| Compound | Symmetry | System | Functional | Strain energy per atom [meV atom⁻¹] | Average in-plane stress (tensile positive) [GPa] |
|---|---|---|---|---|---|
| rhombohedral In₂Al₃P₄Sb | R3m | -1% biaxial strain in the (11-20) plane | LDA | 2.151 | -1.463 |